DFT results

| compound | space group | case | functional | result |
|---|---|---|---|---|
| monoclinic PbSn9O20 | P2/m | - | r²SCAN | electronic permittivity by r2SCAN 4.30 |
| Rb3Bi2V3O12 | C2/c | - | derived from HSE06, and from the study of self-trapping (r2SCAN, with the carrier's self-interaction removed), with any spin-orbit correction | calculated band gap, with any spin-orbit shift, less the depth of the self-trapped electron's level 2.07 eV |
| orthorhombic Lu6CoV5O24 | F222 | - | r2SCAN+U | shear modulus 57 GPa; Young's modulus 152 GPa |
| CsBeSiH5 | P21/c | - | r²SCAN | calculated least direct gap 3.72 eV |
| triclinic AgBi2TaTe2O10 | P-1 | - | HSE | formation energy -1.31 eV/atom |
| rhombohedral Sn14RuTe13 | R-3 | - | GGA-PBEsol | shear modulus 18 GPa; Young's modulus 49 GPa |
| orthorhombic BiAsTe3 | Fdd2 | neutral V_Bi center, in the bismuth-rich limit | r2SCAN+rVV10 | formation energy 2.20 eV |
| orthorhombic Ti6SiN4 | Cmcm | (130) surface plane | BEEF-vdW, on RPBE's structures | adsorption energy of OH by BEEF-vdW -2.02 eV; adsorption energy of Cl by BEEF-vdW -2.54 eV; adsorption energy of Cl less that of OH by BEEF-vdW -0.52 eV |
| triclinic Hg2Mo2O7 | P-1 | - | r2SCAN+rVV10 | net magnetic moment 0.00 μB/atom |
| VP2O7 | Fdd2 | (100) surface | r²SCAN | surface energy 0.77 J/m2 |
| orthorhombic Pd13Tl3 | Pmm2 | - | r²SCAN | volume 16.2 Å³/atom |
| tetragonal Sr2MgOsSi2 | P4/nmm | - | GGA-PBEsol | shear modulus 38 GPa; Young's modulus 92 GPa |